B2 Ba1 F10 Sr1 (space group Imm2) by HSE06 -> volume per atom 13 Å³ per atom